Simulation summary

Be2Hg4TeSe5 in No. 8 by LDA (remark: doubtful: it includes the strain energy of another functional's geometry) => mixing energy relative to BeHg2Te3 and BeHg2Se3 in the Cmc21 structure 12.12 meV/atom